Simulation summary

body-centered cubic Li, (110) surface plane, 12.1 Å thick film / PBE / work function: 3.24 eV; vs expt.: Li (bcc, Im-3m): work function 2.9 eV (polycrystal, field emission)
Ti3MoN2 [Imm2], (100) surface, 4.1 Å film / PBE / work function: 3.41 eV